DFT results

Formula	Symmetry	Case	Functional	Remark	Result
bimolecular gas-phase abstraction step CF3 + In(CH3)3 → CHF3 + In(CH2)(CH3)2	-	-	ωB97M-V//ωB97X-D3(BJ)	this method missed its lab check on activation energies	ΔH‡ (298 K, doublet path, vs. separated reactants) 27.5 kJ mol⁻¹
Mg substituting for Ir at the Σ3 (111)[1-10] symmetric tilt grain boundary in CsCl-type IrAl	-	one solute atom per 0.62 nm²	PBEsol	not checked against measurements; the fracture surfaces are metastable	Rice-Wang change in cleavage work per impurity atom (negative when embrittling), impurity at its minimum-energy site on either cleaved surface -2.07 eV
initially bare Cu2O(111), after adsorbing 9.7 HBr per nm²	-	1.24 nm² cell	r2SCAN+rVV10	a rebuilt layer, which a real surface needn't reach	pre-modification mean Bader charge of surface O that becomes bonded to 1 added H -1.08 e; final-state mean Bader charge of surface oxygen bonded to 1 added H -1.19 e; avg. O-Cu back bond length, surface before modification, intact bonds, surface O with 1 added H 1.801 Å; average length of the unbroken O–Cu back bonds after surface modification, for surface O atoms with 1 added H attached 1.893 Å
MgO	Fm-3m	tin-on-magnesium substitution (SnMg), net spin 0 μB at charge +2 and 1 μB at charge +1	r2SCAN	one charge is never the lowest (negative U); such values missed their lab check	lattice relaxation energy in charge state +2, starting from the relaxed structure of charge state +1 1.60 eV; Huang–Rhys S of the final charge state +2 after a vertical transition at the geometry of charge state +1 19; effective mode energy in charge state +2, one-dimensional +2/+1 configuration coordinate 80 meV; effective mode energy in charge state +1, one-dimensional +2/+1 configuration coordinate 74 meV; free-to-bound emission linewidth at 0 K (hole capture in charge state +1) 0.82 eV
ZnO (P63mc) with V on 2.78% of the Zn sites (1.2×10²¹ cm⁻³)	-	periodic array of neutral dopants, at the undoped r2SCAN lattice, no spin-orbit coupling	HSE06 on r2SCAN geometries	not checked against measurements; unreliable, as the coarse k-mesh may polarize the carriers falsely	minority-spin VBM minus majority-spin VBM 0.015 eV; minority-spin CBM minus majority-spin CBM 0.102 eV
beta-Ga2O3	-	chlorine-on-oxygen substitution complexed with a calcium-on-gallium substitution (ClO–CaGa), in its lowest form at each charge	HSEsol	the supercell may bias an open shell's anisotropy; not checked against measurements	sensitivity of the defect formation energy to biaxial tensile strain in the (001) plane, charge state +1, electron chemical potential at the VBM -310 meV/%; slope of defect formation energy vs. tensile strain, uniaxial stress along [100], charge +1, Fermi level at the valence band edge -60 meV/%
4H-SiC	P63mc	Be on Si's site next to F on C's site, 4H polytype, charge 0, spin 1/2, on the hexagonal site of Si and the quasi-cubic site of C, about C1 symmetry, nucleus: Si with 3 C at 1.85 to 1.86 Å, with the most spin	HSE06	this charge is never the stable one; the isotropic part lacks core polarization	smallest-magnitude principal value of the ²⁹Si hyperfine tensor -245 MHz; intermediate-magnitude principal value of the ²⁹Si hyperfine tensor -245 MHz; silicon-29 hyperfine interaction along the principal axis of strongest coupling -431 MHz
reaction Ru(Me-amd)2(CO)2* + H* → Ru(Me-amd)(CO)2* + HMe-amd* on Ru(0001)	-	HMe-amd: N,N'-dimethylacetamidine, Me-amd: N,N'-dimethylacetamidinate	r2SCAN+rVV10//rev-vdW-DF2	this method puts whole depositions too far uphill; a ligand is bound by another atom than usual	reaction energy for separately adsorbed reactants and products -0.21 eV
bare GaN(10-10)	-	N atom (in H3N2; bonded to H and N, and to Ga of the surface) of the adsorbed product of the step N2H4 → NHNH2* + H* (N2H4 dissociates at a bond to H), coverage 1.01 per nm²	HSE06 ΔSCF on r2SCAN+rVV10 geometries	its lab check passed, but had no case like this; the product may have lower forms	N 1s binding energy (referenced to the vacuum level of the adsorbate-free surface, calibrated to one measured line) 403.73 eV; N 1s relative binding energy (substrate line set to zero) 1.94 eV
IrO2	P42/mnm	one C atom captured by the O monovacancy, C next to 3 Ir and 1 O	RPBE on rescaled r2SCAN geometries	not checked against measurements	Eb of interstitial C to the vacancy (no ZPE, Eb > 0 for attraction) 4.21 eV; trapping energy of interstitial carbon at the vacancy (positive if trapping is favourable, including r2SCAN zero-point energy) 4.23 eV
a-In–Ga–Zn–O with cation ratio In:Ga:Zn = 2:1:3	-	O atom (neighbours Ga at 1.87 Å (which has 4 O), Ga at 1.92 Å (4 O), Zn at 2.00 Å (4 O); 1.8 Å from the defect) at an O vacancy (charge +2; the missing O was bonded to 1 In, 1 Ga and 2 Zn; nearest metals Zn at 2.2 Å, Ga at 2.3 Å, Zn at 2.4 Å, In at 2.6 Å and Zn at 3.4 Å)	LAK on r2SCAN geometries	such values missed their lab check; a learned potential made the glass; the sign means little, as η is near 1	¹⁷O QCC (C_Q) 2.79 MHz; asymmetry ηQ of the quadrupole coupling tensor 0.94
amorphous SiO2 with 2.1 OSiMe3 and 2.1 OH per nm²	-	C atom (in C4H13HfO4; bonded to 3 H and O; C-O 1.44 Å) of reacted Hf(OMe)4 (turned into C4H13HfO4 (with H from the slab, on O)), coverage 0.69 per nm²	r2SCAN ΔSCF on r2SCAN+rVV10 geometries	not checked against measurements; one small patch, and a learned potential made the glass; the surface is metastable, as it has a lower form; other products may be lower	C 1s ΔBE vs. C bonded to 3 H and O in Hf(OMe)4 gas -0.43 eV; initial-state part of the C 1s shift (relative to C bonded to 3 H and O in gaseous Hf(OMe)4) 0.42 eV; final-state (screening) part of the C 1s shift (relative to C bonded to 3 H and O in gaseous Hf(OMe)4) -0.85 eV
F-doped amorphous In-Zn-O (one F_O, In:Zn = 5:1)	-	at an O site originally bonded to Zn at 1.93 Å, In at 2.10 Å, In at 2.14 Å	HSE06 (relaxed in HSE06)	a learned potential made the glass; not checked against measurements; one site in one model	Fermi level, counted upwards from the conduction band minimum, at which the ion takes two electrons and parts into a neutral O vacancy and a distant ion (charge +1) 1.43 eV
Si–Si bond cleavage in the silicon cluster model Si(SiH3)3-SiH3 by HF and H3O⁺ in aqueous solution	-	3 further explicit waters, etchant at 1 mol/L, its parts already together, direct path with no adduct	PBE0-D3(BJ)/SMD//B3LYP-D4	this method missed its lab check	ΔG‡ at 25 °C (maximum rise in G from the reactants or any prior minimum) 178.2 kJ mol⁻¹; base-10 logarithm of the per-bond Eyring rate in s⁻¹ at 25 °C and a pre-associated etchant concentration of 1 mol L⁻¹ -18.4
Al(N(CH3)2) adsorbed on Al-terminated Ni2Al3(10-11)	-	-	r2SCAN+rVV10//rev-vdW-DF2	the same calculation in rev-vdW-DF2 missed its lab check	E_form using solid Al and CH4, NH3 and H2 gases as references 0.98 eV
α-AlF3(01-12), six-coordinated site	-	reaction Al* + 3 F* + HCOOH(g) → Al vacancy + AlF2(HCOO)(g) + HF(g) at a top Al atom (originally bonded to 6 F), 1.92 nm² cell	rev-vdW-DF2//r2SCAN+rVV10	r2SCAN+rVV10 missed its lab check on which materials etch	overall reaction energy per removed atom 4.55 eV